Relaxed structures from a DFT study of interstitial Zn at the 90° Shockley partial in Si (Fd-3m)

They can include metastable forms and reference structures, such as a clean host or a free molecule. Learned potentials proposed many of the starting structures, and made any amorphous part.

The defect in the dipole's cell (Si576Zn, charge +2, net moment 0.7 μB), relaxed in r2SCAN:
577
Lattice="18.8433 -18.9121 -0.0004 21.0148 18.9121 -0.0003 0 0 15.3992" pbc="T T T"
Si 23.083 -12.991 0.047
Si 18.674 -12.2 0.043
Si 25.256 -12.158 0.037
Si 11.931 -9.842 0.035
Si 18.637 -9.84 -0.001
Si 14.17 -9.045 0.002
Si 9.706 -5.787 0.05
Si 30.718 5.822 0.048
Si 26.255 9.062 0.001
Si 21.786 9.852 -0.002
Si 28.493 9.862 0.036
Si 15.172 12.167 0.037
Si 21.756 12.212 0.042
Si 17.347 12.998 0.046
Si 21.01 -16.152 0.107
Si 16.573 -15.344 0.099
Si 16.459 -12.985 0.053
Si 7.476 -6.652 0.055
Si 9.696 -3.371 0.07
Si 31.786 -2.879 0.122
Si 5.071 -2.749 0.112
Si 35.382 2.754 0.123
Si 8.647 2.896 0.13
Si 30.741 3.405 0.095
Si 4.345 3.568 0.105
Si 32.956 6.67 0.055
Si 23.972 12.999 0.051
Si 17.25 15.351 0.105
Si 23.873 15.359 0.097
Si 19.427 16.16 0.105
Si 37.955 -0.394 0.195
Si 2.485 0.403 0.198
Si 4.741 -0.393 0.265
Si 35.699 0.398 0.26
Si 31.332 -0.596 0.511
Si 9.089 0.618 0.534
Si 29.059 -0.618 1.418
Si 11.358 0.627 1.423
Si 15.739 -0.395 1.688
Si 17.999 0.395 1.75
Si 24.638 0.407 1.712
Si 26.368 -5.926 1.843
Si 26.429 -3.587 1.805
Si 13.147 -3.473 1.824
Si 19.893 -3.541 1.826
Si 28.645 -2.9 1.789
Si 15.446 -2.741 1.817
Si 22.127 -2.738 1.817
Si 22.387 -0.386 1.758
Si 18.282 2.745 1.812
Si 24.948 2.75 1.823
Si 11.775 2.909 1.782
Si 13.989 3.596 1.799
Si 20.516 3.551 1.824
Si 14.053 5.935 1.841
Si 15.294 -9.835 1.931
Si 21.946 -9.843 1.918
Si 28.52 -9.798 1.864
Si 17.525 -9.054 1.919
Si 24.143 -9.038 1.907
Si 30.74 -6.791 1.862
Si 17.556 -6.69 1.876
Si 24.162 -6.694 1.866
Si 13.084 -5.853 1.88
Si 19.788 -5.901 1.866
Si 27.241 3.501 1.872
Si 20.629 5.911 1.865
Si 27.334 5.878 1.882
Si 16.258 6.703 1.862
Si 22.86 6.703 1.876
Si 9.686 6.798 1.859
Si 16.282 9.047 1.906
Si 22.898 9.067 1.918
Si 11.905 9.805 1.864
Si 25.129 9.849 1.931
Si 18.479 9.853 1.917
Si 17.703 -16.142 2.032
Si 19.901 -15.348 2.024
Si 13.094 -13.012 1.986
Si 19.787 -12.992 1.974
Si 15.321 -12.206 1.97
Si 21.986 -12.198 1.965
Si 10.815 -9.023 1.962
Si 10.827 -6.618 1.962
Si 32.918 -5.98 1.963
Si 6.32 -5.886 1.986
Si 32.862 -3.646 2.037
Si 6.247 -3.513 2.024
Si 34.993 -2.76 2.036
Si 8.468 -2.649 2.031
Si 31.969 2.652 2.043
Si 5.439 2.767 2.041
Si 34.188 3.528 2.021
Si 7.569 3.66 2.042
Si 7.507 5.991 1.969
Si 29.594 6.635 1.968
Si 29.61 9.04 1.961
Si 18.445 12.208 1.965
Si 25.108 12.22 1.97
Si 20.643 13.002 1.973
Si 20.538 15.359 2.023
Si 22.737 16.151 2.029
Si 1.415 -0.4 2.116
Si 39.022 0.41 2.115
Si 34.623 -0.414 2.205
Si 5.808 0.421 2.213
Si 8.087 -0.313 2.394
Si 32.339 0.314 2.383
Si 12.371 -0.305 3.417
Si 28.035 0.313 3.412
Si 25.742 -0.398 3.592
Si 14.664 0.406 3.588
Si 29.652 -3.748 3.738
Si 16.547 -3.538 3.749
Si 23.198 -3.531 3.743
Si 18.807 -2.752 3.747
Si 25.419 -2.741 3.72
Si 12.024 -2.647 3.741
Si 19.069 -0.399 3.684
Si 21.32 0.41 3.689
Si 14.995 2.749 3.717
Si 21.598 2.761 3.748
Si 17.216 3.539 3.74
Si 10.773 3.757 3.732
Si 18.637 -9.84 3.849
Si 25.225 -9.825 3.837
Si 27.422 -9.05 3.791
Si 20.852 -9.049 3.838
Si 14.196 -6.666 3.809
Si 20.881 -6.689 3.796
Si 27.424 -6.731 3.772
Si 29.643 -6.053 3.771
Si 16.449 -5.902 3.795
Si 23.096 -5.888 3.785
Si 28.4 2.65 3.751
Si 23.857 3.553 3.755
Si 17.323 5.896 3.783
Si 23.966 5.915 3.796
Si 10.778 6.062 3.773
Si 12.998 6.739 3.77
Si 19.537 6.699 3.794
Si 26.22 6.683 3.814
Si 13.002 9.059 3.792
Si 19.572 9.059 3.837
Si 15.199 9.835 3.834
Si 21.786 9.852 3.848
Si 16.56 -15.347 3.945
Si 16.456 -12.986 3.901
Si 23.083 -12.992 3.897
Si 18.672 -12.201 3.892
Si 25.256 -12.159 3.887
Si 11.93 -9.846 3.885
Si 14.168 -9.047 3.852
Si 7.476 -6.653 3.905
Si 9.706 -5.787 3.899
Si 9.696 -3.372 3.92
Si 30.727 3.385 3.922
Si 30.72 5.8 3.9
Si 32.95 6.668 3.903
Si 26.255 9.063 3.852
Si 28.494 9.86 3.886
Si 15.17 12.17 3.883
Si 21.756 12.213 3.892
Si 17.345 13.001 3.894
Si 23.972 12.998 3.901
Si 23.874 15.359 3.946
Si 21.011 -16.152 3.957
Si 31.779 -2.886 3.974
Si 5.071 -2.749 3.962
Si 37.948 -0.393 4.043
Si 2.486 0.403 4.047
Si 35.362 2.758 3.96
Si 8.647 2.896 3.98
Si 4.345 3.567 3.955
Si 17.246 15.354 3.952
Si 19.424 16.161 3.954
Si 4.742 -0.393 4.114
Si 35.69 0.402 4.106
Si 31.331 -0.609 4.375
Si 9.089 0.618 4.384
Si 29.06 -0.618 5.264
Si 11.358 0.628 5.273
Si 15.737 -0.395 5.539
Si 24.668 0.406 5.54
Si 28.645 -2.899 5.634
Si 22.407 -0.386 5.6
Si 17.996 0.396 5.602
Si 11.775 2.909 5.632
Si 13.989 3.597 5.649
Si 28.52 -9.798 5.714
Si 30.738 -6.787 5.708
Si 17.557 -6.689 5.725
Si 24.162 -6.693 5.715
Si 13.084 -5.853 5.73
Si 19.79 -5.9 5.716
Si 26.368 -5.925 5.691
Si 26.431 -3.586 5.652
Si 13.146 -3.473 5.674
Si 19.897 -3.54 5.675
Si 15.445 -2.741 5.668
Si 22.132 -2.736 5.664
Si 18.28 2.745 5.663
Si 24.968 2.75 5.667
Si 27.268 3.487 5.674
Si 20.514 3.552 5.675
Si 14.052 5.935 5.691
Si 20.628 5.911 5.715
Si 27.339 5.867 5.729
Si 16.258 6.703 5.712
Si 22.86 6.704 5.725
Si 9.686 6.798 5.709
Si 11.904 9.809 5.713
Si 13.093 -13.013 5.833
Si 19.786 -12.992 5.823
Si 15.32 -12.206 5.819
Si 21.985 -12.199 5.815
Si 15.294 -9.835 5.78
Si 21.946 -9.843 5.768
Si 17.525 -9.053 5.768
Si 10.814 -9.023 5.81
Si 24.142 -9.038 5.757
Si 10.827 -6.619 5.812
Si 32.918 -5.982 5.813
Si 6.32 -5.885 5.834
Si 7.507 5.991 5.819
Si 29.596 6.632 5.811
Si 16.282 9.048 5.754
Si 29.611 9.037 5.811
Si 22.898 9.067 5.768
Si 18.478 9.853 5.766
Si 25.129 9.851 5.781
Si 18.444 12.209 5.812
Si 25.108 12.221 5.82
Si 20.642 13.003 5.822
Si 17.697 -16.141 5.877
Si 19.896 -15.349 5.872
Si 32.861 -3.651 5.884
Si 6.247 -3.513 5.873
Si 34.991 -2.759 5.885
Si 8.467 -2.649 5.881
Si 31.963 2.658 5.879
Si 5.441 2.767 5.89
Si 34.184 3.527 5.869
Si 7.57 3.66 5.892
Si 20.538 15.36 5.871
Si 22.736 16.151 5.878
Si 1.414 -0.4 5.964
Si 39.021 0.411 5.96
Si 34.624 -0.412 6.055
Si 5.808 0.42 6.062
Si 8.087 -0.313 6.244
Si 32.344 0.321 6.231
Si 12.37 -0.305 7.267
Si 28.041 0.314 7.257
Si 25.747 -0.397 7.438
Si 14.662 0.406 7.439
Si 19.076 -0.399 7.53
Si 21.33 0.409 7.529
Si 27.422 -9.049 7.64
Si 20.883 -6.688 7.645
Si 27.424 -6.729 7.62
Si 29.643 -6.052 7.62
Si 16.45 -5.901 7.645
Si 23.097 -5.886 7.634
Si 29.651 -3.747 7.584
Si 16.549 -3.538 7.598
Si 23.2 -3.529 7.592
Si 18.81 -2.751 7.595
Si 25.422 -2.74 7.568
Si 12.023 -2.647 7.59
Si 14.994 2.749 7.566
Si 28.402 2.653 7.582
Si 21.604 2.76 7.594
Si 17.215 3.54 7.59
Si 23.864 3.552 7.594
Si 10.773 3.757 7.583
Si 17.322 5.897 7.633
Si 23.968 5.915 7.644
Si 10.778 6.062 7.623
Si 12.997 6.741 7.62
Si 19.537 6.7 7.644
Si 13 9.062 7.641
Si 16.458 -12.986 7.749
Si 23.083 -12.992 7.746
Si 18.673 -12.2 7.742
Si 25.256 -12.158 7.737
Si 11.931 -9.845 7.734
Si 18.638 -9.839 7.698
Si 25.225 -9.824 7.686
Si 14.169 -9.046 7.701
Si 20.853 -9.048 7.687
Si 14.197 -6.665 7.659
Si 9.706 -5.786 7.748
Si 30.721 5.8 7.746
Si 26.221 6.682 7.654
Si 19.572 9.059 7.686
Si 26.255 9.062 7.7
Si 15.199 9.832 7.683
Si 21.786 9.852 7.698
Si 28.494 9.862 7.732
Si 15.172 12.165 7.731
Si 21.756 12.212 7.741
Si 17.346 13 7.743
Si 21.011 -16.152 7.804
Si 16.562 -15.346 7.794
Si 7.476 -6.652 7.754
Si 9.695 -3.371 7.77
Si 31.78 -2.889 7.82
Si 5.071 -2.749 7.811
Si 35.365 2.758 7.804
Si 8.647 2.896 7.83
Si 30.729 3.385 7.765
Si 4.345 3.567 7.803
Si 32.951 6.668 7.751
Si 23.972 12.998 7.751
Si 17.248 15.353 7.798
Si 23.874 15.359 7.796
Si 19.425 16.161 7.803
Si 37.954 -0.393 7.891
Si 2.486 0.403 7.895
Si 4.741 -0.393 7.963
Si 35.699 0.404 7.951
Si 31.34 -0.61 8.218
Si 9.089 0.618 8.234
Si 29.066 -0.619 9.104
Si 11.357 0.627 9.123
Si 15.738 -0.395 9.386
Si 22.404 -0.386 9.448
Si 17.999 0.395 9.448
Si 24.665 0.406 9.383
Si 26.369 -5.924 9.54
Si 26.432 -3.586 9.5
Si 13.146 -3.472 9.523
Si 19.897 -3.54 9.524
Si 28.646 -2.897 9.483
Si 15.445 -2.741 9.516
Si 22.133 -2.736 9.513
Si 18.282 2.745 9.511
Si 24.96 2.75 9.515
Si 11.775 2.909 9.482
Si 27.254 3.502 9.487
Si 13.988 3.596 9.499
Si 20.517 3.552 9.522
Si 14.052 5.935 9.54
Si 15.295 -9.834 9.63
Si 21.947 -9.842 9.617
Si 28.519 -9.797 9.564
Si 17.526 -9.053 9.618
Si 24.143 -9.037 9.606
Si 30.737 -6.783 9.559
Si 17.558 -6.689 9.575
Si 24.163 -6.692 9.564
Si 13.084 -5.853 9.579
Si 19.79 -5.9 9.565
Si 20.629 5.911 9.564
Si 27.337 5.878 9.577
Si 16.258 6.703 9.562
Si 22.861 6.703 9.573
Si 9.686 6.799 9.559
Si 16.282 9.048 9.605
Si 22.898 9.066 9.618
Si 11.902 9.811 9.565
Si 25.129 9.849 9.63
Si 18.479 9.852 9.616
Si 17.705 -16.141 9.722
Si 19.902 -15.348 9.72
Si 13.096 -13.012 9.679
Si 19.788 -12.991 9.672
Si 15.323 -12.206 9.668
Si 21.986 -12.197 9.664
Si 10.815 -9.021 9.659
Si 10.827 -6.617 9.661
Si 32.921 -5.99 9.662
Si 6.319 -5.885 9.684
Si 32.869 -3.66 9.724
Si 6.246 -3.513 9.723
Si 34.996 -2.763 9.733
Si 8.467 -2.649 9.731
Si 31.977 2.648 9.714
Si 5.439 2.767 9.74
Si 34.193 3.529 9.716
Si 7.569 3.66 9.742
Si 7.507 5.992 9.669
Si 29.595 6.64 9.652
Si 29.61 9.044 9.659
Si 18.445 12.207 9.661
Si 25.108 12.22 9.67
Si 20.643 13.002 9.672
Si 20.539 15.359 9.72
Si 22.737 16.151 9.728
Si 1.417 -0.4 9.814
Si 39.027 0.411 9.809
Si 34.64 -0.415 9.899
Si 5.807 0.421 9.912
Si 8.086 -0.313 10.094
Si 32.361 0.313 10.071
Si 12.371 -0.305 11.117
Si 28.022 0.307 11.083
Si 25.732 -0.399 11.285
Si 14.664 0.405 11.287
Si 29.657 -3.741 11.433
Si 16.548 -3.537 11.447
Si 23.198 -3.53 11.443
Si 18.808 -2.751 11.444
Si 25.421 -2.743 11.416
Si 12.023 -2.647 11.44
Si 19.073 -0.399 11.378
Si 21.326 0.409 11.377
Si 14.995 2.749 11.416
Si 28.376 2.666 11.416
Si 21.601 2.76 11.444
Si 17.217 3.539 11.439
Si 23.86 3.552 11.445
Si 10.772 3.757 11.432
Si 18.639 -9.838 11.548
Si 25.225 -9.823 11.536
Si 20.854 -9.048 11.537
Si 27.422 -9.048 11.491
Si 14.197 -6.663 11.508
Si 20.882 -6.688 11.495
Si 27.423 -6.727 11.471
Si 29.642 -6.05 11.475
Si 16.451 -5.9 11.494
Si 23.097 -5.887 11.484
Si 17.323 5.896 11.483
Si 23.967 5.915 11.495
Si 10.778 6.062 11.472
Si 12.997 6.739 11.469
Si 19.537 6.699 11.493
Si 26.22 6.68 11.507
Si 13.002 9.06 11.49
Si 19.572 9.059 11.536
Si 15.2 9.833 11.534
Si 21.786 9.851 11.547
Si 16.575 -15.344 11.64
Si 16.46 -12.984 11.598
Si 23.083 -12.991 11.596
Si 18.676 -12.199 11.591
Si 25.257 -12.158 11.587
Si 11.932 -9.839 11.583
Si 14.172 -9.043 11.55
Si 7.475 -6.652 11.604
Si 9.706 -5.786 11.598
Si 9.696 -3.371 11.619
Si 35.384 2.754 11.64
Si 30.763 3.422 11.591
Si 30.721 5.836 11.596
Si 32.96 6.676 11.598
Si 26.255 9.062 11.551
Si 28.493 9.862 11.583
Si 15.172 12.167 11.584
Si 21.756 12.212 11.591
Si 17.347 12.997 11.592
Si 23.972 12.998 11.6
Si 17.251 15.349 11.647
Si 23.873 15.359 11.646
Si 21.01 -16.151 11.655
Si 31.797 -2.913 11.668
Si 5.07 -2.749 11.661
Si 37.962 -0.394 11.74
Si 2.485 0.403 11.746
Si 8.647 2.896 11.68
Si 4.345 3.568 11.654
Si 19.428 16.16 11.653
Si 4.741 -0.393 11.814
Si 35.709 0.4 11.798
Si 31.372 -0.631 12.052
Si 9.089 0.618 12.084
Si 29.047 -0.645 12.933
Si 11.358 0.627 12.973
Si 15.739 -0.395 13.237
Si 24.654 0.403 13.234
Si 22.396 -0.387 13.296
Si 17.999 0.395 13.298
Si 11.775 2.909 13.332
Si 13.989 3.596 13.348
Si 28.52 -9.797 13.413
Si 30.741 -6.787 13.408
Si 17.558 -6.687 13.424
Si 24.162 -6.691 13.415
Si 13.084 -5.853 13.429
Si 19.79 -5.9 13.415
Si 26.37 -5.922 13.393
Si 26.426 -3.58 13.355
Si 13.147 -3.472 13.373
Si 19.894 -3.54 13.373
Si 28.656 -2.935 13.357
Si 15.446 -2.741 13.366
Si 22.129 -2.737 13.362
Si 18.282 2.745 13.361
Si 24.951 2.747 13.367
Si 27.245 3.494 13.371
Si 20.516 3.551 13.372
Si 14.053 5.935 13.39
Si 20.629 5.911 13.414
Si 27.337 5.875 13.429
Si 16.258 6.703 13.412
Si 22.86 6.703 13.424
Si 9.686 6.799 13.409
Si 11.905 9.808 13.413
Si 13.103 -12.993 13.532
Si 19.787 -12.991 13.523
Si 15.332 -12.198 13.519
Si 21.986 -12.197 13.514
Si 15.298 -9.829 13.48
Si 21.946 -9.842 13.468
Si 17.529 -9.05 13.468
Si 10.815 -9.021 13.51
Si 24.144 -9.036 13.456
Si 10.827 -6.617 13.512
Si 32.922 -5.986 13.516
Si 6.32 -5.885 13.534
Zn 29.774 1.654 13.454
Si 7.507 5.992 13.518
Si 29.593 6.642 13.512
Si 16.282 9.047 13.455
Si 29.609 9.046 13.51
Si 22.898 9.067 13.468
Si 25.129 9.85 13.48
Si 18.479 9.853 13.466
Si 18.445 12.208 13.513
Si 25.108 12.221 13.52
Si 20.643 13.002 13.522
Si 17.702 -16.142 13.577
Si 19.899 -15.348 13.572
Si 32.87 -3.654 13.59
Si 6.247 -3.513 13.573
Si 35.003 -2.769 13.584
Si 8.467 -2.649 13.581
Si 32.043 2.697 13.598
Si 5.44 2.768 13.59
Si 34.271 3.555 13.568
Si 7.569 3.661 13.592
Si 20.539 15.359 13.571
Si 22.737 16.152 13.579
Si 1.416 -0.4 13.665
Si 34.658 -0.422 13.746
Si 39.024 0.41 13.663
Si 5.807 0.421 13.762
Si 8.086 -0.312 13.944
Si 32.378 0.313 13.924
Si 12.371 -0.305 14.967
Si 27.943 0.277 15.007
Si 14.664 0.405 15.137
Si 19.073 -0.399 15.23
Si 25.665 -0.419 15.159
Si 21.327 0.409 15.231
Si 27.422 -9.049 15.34
Si 20.877 -6.693 15.345
Si 27.424 -6.728 15.322
Si 29.646 -6.062 15.324
Si 16.45 -5.901 15.345
Si 23.09 -5.895 15.335
Si 29.665 -3.757 15.304
Si 16.548 -3.538 15.298
Si 23.183 -3.541 15.293
Si 18.808 -2.751 15.295
Si 25.401 -2.759 15.275
Si 12.023 -2.647 15.29
Si 14.995 2.749 15.265
Si 28.341 2.661 15.325
Si 21.601 2.76 15.295
Si 17.217 3.539 15.289
Si 23.86 3.554 15.299
Si 10.773 3.757 15.282
Si 17.323 5.896 15.333
Si 23.966 5.915 15.344
Si 10.778 6.062 15.322
Si 12.998 6.739 15.319
Si 19.537 6.699 15.343
Si 13.002 9.059 15.34
Si 25.225 -9.824 15.387
Si 20.851 -9.051 15.388
Si 14.196 -6.664 15.359
Si 26.219 6.681 15.359
Si 19.572 9.059 15.387
Si 15.2 9.832 15.384
